Calculated properties

formula & symmetry & system & theory & remark & result \\
\hline
CuAl2S4 & Fd-3m & (311) surface & r²SCAN & - & surface energy 0.43 J/m² \\
Mo$_5$Sb$_4$ & I4/m, no. 87 & - & r²SCAN+rVV10 & - & volume 19.6 Å³ per atom \\
Ni$_4$InSb$_{12}$ & Im$\bar{3}$, no. 204 & - & r²SCAN+rVV10 & - & theoretical band gap 0.00 eV \\
Sr$_3$HoRhO$_6$ & R$\bar{3}$c, no. 167 & - & r²SCAN & - & shear modulus 66 GPa; Young's modulus 168 GPa \\
Sc$_5$Cu$_2$ & C2/c, no. 15 & (311) surface plane & r²SCAN & - & work function 2.88 eV \\
Mn$_2$FeGe$_5$ & P$\bar{4}$n2, no. 118 & - & r²SCAN & - & bulk modulus 85 GPa \\
Bi$_2$SbSe & R$\bar{3}$m, no. 166 & (01$\bar{1}$5) surface plane & r²SCAN+rVV10 & - & surface energy 0.29 J/m² \\
Nb7Ni6 & R-3m & (10-14) surface, no spin & GGA-PBEsol & - & surface energy 2.76 J/m² \\
YIn(BO$_3$)$_2$ & R$\bar{3}$, no. 148 & (10$\bar{1}$4) surface plane & r²SCAN+rVV10 & - & semilocal electron affinity 2.41 eV; semilocal ionisation energy 7.12 eV \\
Mg2SnGeN4 & Pmn21 & interstitial Al & a hydrogen-like model (on r²SCAN's band mass) & a hydrogen-like estimate & defect's donor level, below the conduction-band bottom 0.03 eV \\
Ba$_3$MgTa$_2$O$_9$ & P$\bar{3}$m1, no. 164 & ion: O, by: vacancy, charge: 0, directions: 3 & r²SCAN (on a learned potential's structures, which DFT didn't relax again where its forces were small, with any size correction from that potential's own relaxations) & - & migration barrier for O by vacancies in a neutral cell in all three directions 3.28 eV \\
LaAg(CO$_3$)$_2$ & Pmc2$_1$, no. 26 & - & HSE & - & theoretical least direct gap 4.85 eV \\